Simulation summary

formula & symmetry & case & functional & remark & result \\
\hline
clean Cu(111) & - & AlCl3 adsorbed on a full inhibitor layer of butanethiol (bound by BuSH → C4H9S* + ½ H2; 6.1 per nm²), less one molecule per cell,, in-plane cell area 1.48 nm² & rev-vdW-DF2//r²SCAN+rVV10 & not checked against measurements; the adsorbed precursor has a lower state, perhaps behind a barrier & ΔE$_{ads}$ for the molecularly adsorbed state (negative = stable) -0.47 eV \\
ruthenium monoaluminide (RuAl) & Pm-3m & ledge along [011] on the (100) surface terminated by the Al layer, from the stepped (3 -1 1) surface with 6.3 Å wide terraces, stoichiometric unreconstructed steps one layer high, edge termination most favoured by PBEsol at the middle of the chemical potential range, with 6-coordinate Al as its most undercoordinated atom & LDA on rescaled PBEsol geometries & such dipoles came out smaller than the few measured ones & step-induced dipole moment μ per edge repeat (μ > 0 lowers the work function) -0.675 D \\
loss of NH$_2$ from MoF$_2$(NH$_2$) to give MoF$_2$ in the gas phase & - & - & ωB97M-V//ωB97X-D3(BJ) & not checked against measurements & bond cleavage energy at 0 K 3.75 eV \\
amorphous In-Ga-Zn oxide (In:Ga:Zn = 2:1:1) & - & O atom (bonded to 1 In, 1 Ga and 1 Zn at 1.84 to 2.05 Å), defect-free, quenched sample 3 & HSE06 on r²SCAN geometries & such values missed their lab check; a learned potential made the glass & C_Q (e²qQ/h) of ¹⁷O 4.63 MHz \\
gas-phase abstraction Ir(acac)(cod) + H → Ir(CH3C(O)CHC(CH2)O)(cod) + H2 & - & acac: acetylacetonate, cod: 1,5-cyclooctadiene & PW6B95-D3(BJ)//ωB97X-D3(BJ) & the same calculation in ωB97M-V missed its lab check on activation energies & activation enthalpy ΔH‡ at 298 K for the doublet pathway from isolated reactants 18.4 kJ/mol \\
a-SiO$_2$ (4.1 OH/nm²) & - & reaction [C2F3O2]* + HfCl4 → Cl* + [C2F3O2]HfCl3 at a full inhibitor layer of CF3COOH (bound by CF3COOH + OH* → C2O2F3* + H2O; 3.4 per nm²), 1.45 nm² slab cell, gas phase at 10 Pa & transition-state theory on r²SCAN+rVV10 & not checked against measurements; an unconfirmed saddle; one patch of a glass that a learned potential made; the slab has a lower form; with estimated vibrations & log10(net TOF / s⁻¹) at 150 °C, without competing reactions -8.4; log10(net TOF / s⁻¹) at 250 °C, without competing reactions -7.0; log10(net TOF / s⁻¹) at 350 °C, without competing reactions -6.0 \\
gas-phase ion-pair formation e⁻ + Ge(SiMe3)Cl3 → Ge(SiMe3)Cl2⁺ + Cl⁻ + e⁻ & - & - & PBE0-D3(BJ)//ωB97X-D3(BJ) & not checked against measurements & thermodynamic energy threshold E$_{thr}$ at 0 K 7.29 eV \\
the reaction Mo(NH3)F* → MoF* + NH3* on Mo/N-terminated β-Mo2N(001) & - & - & r²SCAN+rVV10//rev-vdW-DF2 & the same calculation in rev-vdW-DF2 missed its lab check & activation energy from the adsorbed reactant 0.35 eV \\
gas-phase dissociation InMe2I⁻ → InMe2⁻ + I & - & - & ωB97M-V//ωB97X-D3(BJ) & not checked against measurements & dissociation energy at 0 K 2.88 eV \\
tetragonal (P42/nmc) Hf0.5Zr0.5O2 with Ni on 6.25% of the cation sites and compensating vacancies on 3.12% of the O sites & - & stress-free, one quasi-random Hf15Zr15Ni2O62 cell & r²SCAN+rVV10 & not checked against measurements; the tetragonal cell is distorted, and is tetragonal only on average & Hill-averaged bulk modulus 187 GPa; modulus of rigidity (Hill average) 56 GPa \\
reaction Mo(C6H6)* → Mo(cyclo[CCHCHCHCHCH])* + H* on Si-terminated tetragonal MoSi2(112) & - & - & harmonic transition-state theory on r²SCAN+rVV10//rev-vdW-DF2 & the same calculation in rev-vdW-DF2 missed its lab check on barriers & log₁₀ of the forward rate constant k$_f$ (s⁻¹) at 200 °C -6.7; log₁₀ of the forward rate constant k$_f$ (s⁻¹) at 300 °C -3.2; log₁₀ of the forward rate constant k$_f$ (s⁻¹) at 400 °C -0.8; log10 of the reverse rate constant in s⁻¹ at 300 °C, per site at unit coverages -5.7 \\
gas-phase reaction [BeI2]2 → 2 BeI2 & - & - & PBE0-D3(BJ) & not checked against measurements & dissociation enthalpy ΔH at 298 K 106.9 kJ/mol; reaction entropy at a temperature of 298 K and a pressure of 1 bar 149 J/(mol K) \\
a 2-atom Ag cluster on TiN(111), with a full layer of NH in the places of the next N & - & unreacted with the surface & r²SCAN+rVV10 & this method missed its lab check; the flat form may be barely stable, or a saddle; an idealized termination & energy of the heaped or upright form less the flat-lying form -0.30 eV \\
4H-carborundum & - & Si-site As complexed with O at an interstitial site, 4H phase, q = +1, Si and C lattice sites with 4 Si–C distances of 1.88–1.89 Å and 4 C–Si distances of 1.88–1.90 Å, respectively & DFT-r2SCAN & such values missed their lab check & defect-induced change in the 1s binding energy of one carbon atom 1.0 Å from the center of the defect (initial-state model, relative to the perfect crystal) 2.12 eV; defect-induced change in the 1s binding energy of one carbon atom 2.3 Å from the center of the defect (initial-state model, relative to the perfect crystal) 1.35 eV; defect-induced change in the 2p binding energy of one silicon atom 2.3 Å from the center of the defect (initial-state model, relative to the perfect crystal) 0.53 eV; defect-induced change in the 2p binding energy of one silicon atom 2.5 Å from the center of the defect (initial-state model, relative to the perfect crystal) 0.46 eV; defect-induced change in the 1s binding energy of one carbon atom 2.6 Å from the center of the defect (initial-state model, relative to the perfect crystal) 1.29 eV; defect-induced change in the 2p binding energy of one silicon atom 2.6 Å from the center of the defect (initial-state model, relative to the perfect crystal) 0.25 eV \\
In_Al near the a-Al$_2$O$_3$/a-InGaZn$_4$O$_7$ interface & - & 0.9 Å into the amorphous Al2O3 from interface 1, at a site bonded to 4 O, Fermi level at the VBM of amorphous InGaZn4O7, against tetragonal In and fcc Al & HISS & one site in one model; a hybrid's energy for a metal is a doubtful reference; not checked against measurements & E$_f$ (q = 0) 4.41 eV \\
gaseous (benzene)(1,3-cyclohexadiene)ruthenium (Ru(C6H6)(chd)) & - & C atom (bonded to H, 2 C and Ru; C-C 1.41 to 1.42 Å, C-Ru 2.24 Å; one of 6 alike), isolated gas-phase molecule & r²SCAN on r²SCAN+rVV10 geometries & - & ground-state q$_{Bader}$(C) -0.17 e; QTAIM charge of C in the presence of the core hole, including the hole's charge -1.25 e; initial-state ΔBE(C 1s) range across like atoms (max − min) 0.17 eV \\